Task: estimate the r2SCAN+rVV10 result for H6 I1 K1 N2 in No. 15.
Answer: quadrupole coupling size (N) 3.76 MHz, highest NQR line (N) 2.84 MHz, field gradient Vzz (I) 4.96 ×10²¹ V/m², field gradient's asymmetry (I) 0.02, quadrupole coupling size (I) 82.5 MHz and highest NQR line (I) 24.8 MHz

Q: What does DFT-r2SCAN give for As4 Hf1 Sc2 Ti1 in No. 10?
A: The quadrupole coupling size (Ti) is 8.78 MHz and the highest NQR line (Ti) is 1.80 MHz.